Calculated properties

Task: estimate the RPBE result for a single Bi adatom on bare CoSi2(111), ending in a Si-Co-Si trilayer (remark: the same calculation in r2SCAN+rVV10 missed its lab check on metal adatoms).
Answer: adsorption energy from the free atom (negative if bound) -3.127 eV

Task: estimate the r²SCAN result for a free-standing 1.05 nm thick (11-20) film of Pd2Al3 (P-3m1) (5 atomic layers, 300 K, current along [0001]) (remark: not checked against measurements).
Answer: ballistic conductance per width 6.18 G₀/nm, ballistic conductance per cross-sectional area 0.454 ×10¹⁵ S/m², ratio to the bulk's ballistic conductance per area 1.04 and ratio to the bulk's conductivity (at the same constant relaxation time) 0.820

Task: estimate the HSE result for F<sub>O</sub>-B<sub>Si</sub> in sinoite (Si<sub>2</sub>N<sub>2</sub>O) (charge -1, spin 1/2, about C1 symmetry, nucleus: B with 3 N at 1.47 to 1.49 Å, part of the defect, 3.5 Å from the atom with the most spin) (remark: this charge is never the stable one).
Answer: quadrupole coupling eQVzz/h of ¹¹B 3.33 MHz, field-gradient asymmetry η 0.07 and net spin on the atom (in its Voronoi cell) 0.022 electrons

Task: estimate the r²SCAN+rVV10 result for a C atom (in C2H5Zn; bonded to 2 H, C and Zn) of reacted ZnEt2 (split into C2H5Zn (on Ta) and C2H5 (on Ta)) on uncovered (110) face of tantalum (adsorption density 0.81 nm⁻²) (remark: other products may be lower).
Answer: shortest bond length C-H 1.09 Å, longest bond length C-H 1.10 Å, bond length C-C 1.53 Å, bond length C-Zn 1.96 Å and height above the adsorbate-free surface's top heavy atom 4.2 Å

Q: What does RPBE give for Mg diffusion in bulk fcc Ir (remark: the same calculation in r2SCAN missed its lab check)?
A: The activation energy including any defect formation is 3.97 eV.

Q: What does r²SCAN+rVV10 give for Tb-doped orthorhombic Pbcn HfO<sub>2</sub> with 6.25% of cation sites doped and charge-compensating O vacancies on 1.56% of O sites (stress-free, Hf<sub>30</sub>Tb<sub>2</sub>O<sub>63</sub> SQS supercell, one configuration)?
A: The effective coordination number of Tb is 5.6, the mean bond length of Tb is 2.260 Å, the effective coordination number of Hf is 5.7, the mean bond length of Hf is 2.078 Å, the effective coordination number of O is 2.9 and the mean bond length of O is 2.085 Å.

Q: What does r²SCAN-D4/SMD//B3LYP-D4 give for the aqueous cleavage of the Si-C bond of SiF3-CH2SiH3 (a cluster model of SiC or SiCO) by OH⁻ with N(CH3)4⁺ (3 more waters included explicitly, 1 mol dm⁻³ etchant with its components already associated, proceeds associatively) (remark: this method missed its lab check; the change with temperature is unreliable)?
A: The log10 of the Eyring rate per bond in s⁻¹ (80 °C, 1 mol/L of preassociated etchant) is -5.7.

Task: estimate the HSE06 ΔSCF on r²SCAN geometries result for Nb on Si's site in zinc-blende SiGe (F-43m) (an ordered alloy, charge +1, atom: Si with 4 Ge at 2.41 to 2.49 Å and 1 Nb at 3.17 Å, 3.2 Å from the defect) (remark: such values missed their lab check; one k-point can split like atoms by about 0.3 eV; the frozen core may make Si's shifts 10 to 20% too large).
Answer: core-level Si 2p binding-energy shift (relative to the perfect crystal) 0.36 eV

Task: estimate the r²SCAN+rVV10 result for a C atom (bonded to 3 H and C; C-C 1.51 Å; one of 6 alike) of intact adsorbed Ti(OiPr)4 on uncovered (111) face of copper (adsorption density 0.67 nm⁻²).
Answer: bond length C-H 1.09 Å and height above the adsorbate-free surface's top heavy atom 3.7 Å

Q: What does r²SCAN give for a Si DB backed by three Si atoms near the Si(001)/HfSiO<sub>4</sub> interface (0.5 Å into the Si from interface 2, the lower (001) face of Si against HfSiO4, total charge 0, reaction: Si• + H2O → Si-OH + H) (remark: one path at one site in one model; the released atom ends up bonded, not free; an end point may not be fully relaxed; more than one step, with one saddle converged; the path dips below its end; not checked against measurements)?
A: The reverse barrier is 1.10 eV.

Q: What does r²SCAN+rVV10 on rescaled r²SCAN geometries give for He bound to the Al vacancy in Ni<sub>2</sub>Al<sub>3</sub> (P-3m1) (minimum-energy site among the crystallographically distinct Al positions) (remark: not checked against measurements; a lower form may have been missed; includes the vacancy's move to another kind of site)?
A: The log10 of the vacancies per host atom needed to trap half of the He (100 °C) is -3.2, the log10 of the vacancies per host atom needed to trap half of the He (400 °C) is -2.5 and the log10 of the vacancies per host atom needed to trap half of the He (800 °C) is -2.2.

Task: estimate the ωB97M-V/SMD//B3LYP-D4 result for the second transition state in the aqueous oxidation of the Si-Si bond of SiH(NH2)2-SiH3 (a cluster model of silicon-rich nitride) by H2O2 (3 further explicit waters, etchant at 1 mol/L, multistep oxidation; at this point: Si-O forms, Si-Si breaks, O-O breaks and H transfer).
Answer: Si-Si Wiberg bond order (bond to the leaving group) 0.68, intrinsic atomic orbital charge on the central Si 1.25 e and intrinsic atomic orbital charge on the leaving Si 0.29 e

Task: estimate the r²SCAN-D4/SMD//B3LYP-D4 result for the aqueous cleavage of the Si-Ge bond of Si(OH)2-Ge on an edge of a ten-atom cage cut from silicon and capped with H, as on a (100) face, with Si elsewhere (a cluster model of SiGe) by HF (associative attack at 1 molar etchant, with 3 more water molecules included explicitly) (remark: this method missed its lab check; ωB97M-V's barriers for Ge and SiGe are far above those from measured etch rates).
Answer: Gibbs energy barrier at 25 °C (largest rise from the reactants or any minimum reached first) 47.5 kJ/mol and log10 of the Eyring rate per bond in s⁻¹ (25 °C, 1 mol/L of etchant) 4.5

Task: estimate the rev-vdW-DF2 result for the band of the Si-O stretch of OH bonded to Si (mixed with the motion of the slab's own bonds; bend of OH bonded to Hf and Si; 5 modes per cell) at the reacting site after the step O-H* + Hf(OMe)4 → O-Hf(OMe)3* + MeOH on low-cristobalite SiO<sub>2</sub>(101) (single-silanol coverage: 4.9 nm⁻²) (cell area 1.6 nm²) (remark: the product may have lower forms).
Answer: mean length of the stretching bonds 1.630 Å

Q: What does PBEsol ΔSCF on HSE06 geometries give for a Ga atom (bonded to 3 N at 1.96 to 2.00 Å; 1.9 Å from the defect's centre; 0.9 Å into the Al0.25Ga0.75N from the interface at the N face (000-1) of GaN) at an N vacancy (charge 0; spin moment 1 μB; 1.6 Å into the Al0.25Ga0.75N from the interface at the N face (000-1) of GaN) in a stack of pseudomorphic Al0.25Ga0.75N on GaN(0001) (remark: atoms' shifts narrowly missed their lab check; one small model of the interface; the alloy is an ordered stand-in; the mean of any spin-split line; includes this model's interface dipole)?
A: The core-level Ga 2p binding-energy shift (relative to the mean line inside the GaN without the defect) is -0.26 eV.

Q: What does rev-vdW-DF2 give for 1L-GaS on polar 1L-CuBiP<sub>2</sub>S<sub>6</sub> (GaS on the polar layer's Cu-free face, √3×√3 on 1×1 cells twisted by 30°, polar layer strained to fit with its dipole pointing away from the interface) (remark: not checked against measurements)?
A: The valence band maximum relative to the vacuum above is -6.266 eV and the conduction band minimum relative to the vacuum above is -4.312 eV.